- amorphous InGaZnO4, O atom (bonded to 1 In, 1 Ga and 2 Zn; 3.72 Å from the defect) at interstitial H (charge -1; as H on metal; nearest metals Ga at 1.6 Å, Ga at 2.6 Å, In at 2.7 Å, Zn at 2.9 Å and Ga at 3.0 Å): r²SCAN (remark: such values missed their lab check; a learned potential made the glass; usually not the lowest form at this charge) quadrupole coupling C_Q of ¹⁷O 1.32 MHz, field-gradient asymmetry η 0.58